CrVO4-type titanium(III) phosphate, wavelength: 193 by HSE06 with independent particles, at long wavelengths → static refractive index (HSE06, independent-particle approximation) 1.79, static-limit birefringence Δn(0) at the HSE06 independent-particle level 0.104
ordered Cu3Ta0.5Nb0.5Te4 in P-4m2, tetragonal, wavelength: 270 by HSE06 with independent particles, at long wavelengths → static refractive index (HSE06, independent-particle approximation) 2.98, static-limit birefringence Δn(0) at the HSE06 independent-particle level 0.000